Simulation summary

SrCaO4 in C2, La substituting for Ca, 1 in 9 by DFT (PBEsol) => total magnetic moment per cell 1 μ_B, highest spin moment of any atom 0.462 μ_B
rhombohedral MgCd5S2Se4 in R3, #146, phosphorus incorporated on the selenium sublattice (next to 3 Cd and 1 Mg), 1 in 8 by DFT-LDA (remark: doubtful: the moment doesn't fit the electron count, so bands are partly filled on this k-mesh) => total magnetic moment per cell 0.776 μ_B, highest spin moment of any atom 0.364 μ_B
Ba2SrCaTe4 in P2/m, As substituting for Te (next to 3 Ba, 2 Ca and 1 Sr), 4.17% As by vdW-DF2 => total magnetic moment per cell 0.997 μ_B, highest spin moment of any atom 0.587 μ_B
tetragonal Fr2PoCl4Br2 in I4/mmm, #139, neutral vacant bromine site, 36-atom cell by DFT (PBEsol) => total magnetic moment per cell 0.998 μ_B, highest spin moment of any atom 0.307 μ_B